Computed values

1. aqueous species Fe(CH2O2)(OH)(H2O)4²⁺, octahedral, sextet, ligand bound by 1 carboxyl O, protonated at carboxyl O; ligand, in any protonation state: formate: B3LYP-D4/C-PCM with no outer waters bond length from Fe to the ligand's carboxyl O 2.071 Å, bond length from Fe to hydroxide 1.866 Å, shortest bond length from Fe to water 2.073 Å, longest bond length from Fe to water 2.108 Å
2. amorphous phase of InGaZnO4 (3 K/ps quench), In atom (neighbours O at 2.05, 2.07, 2.13, 2.30, 2.39 and 2.51 Å; nearest metal Zn at 2.94 Å; 2.57 Å from the defect) at an O vacancy (charge +2; the missing O was bonded to 3 In; nearest metals In at 2.3 Å, In at 2.6 Å, In at 2.7 Å, Ga at 2.8 Å and Ga at 3.1 Å): r²SCAN ΔSCF (remark: not checked against measurements; a learned potential made the glass; without the cell's charged background, about 0.2 eV higher per unit of positive charge) core-level In 3d binding-energy shift (relative to its element's mean in the defect-free film) 0.63 eV
3. slab model of the orthorhombic Pca21 ZrO2 (101) surface (free-standing, 8 cation layers), polar axis along c, 3 H2O adsorbed on each surface and 1 H⁺ transferred from the positive to the negative surface per 37 Å² cell: one-shot HSE06 on r²SCAN+rVV10 orbitals and geometries (remark: this method missed its lab check; sensitive to the arrangement of H; the k-mesh can miss a band edge) ionisation energy (from the bulk band edge, polarization's positive face) 6.21 eV, ionisation energy (from the bulk band edge, polarization's negative face) 6.46 eV
4. Si (Fd-3m, no. 227), Si recoil, PKA coordinated by 4 Si, 144-atom supercell, 0 K, recoil direction [0.78 0.26 1], 25° from the direction to a bonded neighbor, impact parameter 0.9 Å with the Si atom 3.7 Å ahead: r²SCAN molecular dynamics farthest excursion of the struck atom (after a recoil of 18.8 eV) 2.94 Å, farthest excursion of the struck atom (after a recoil of 20.6 eV) 3.02 Å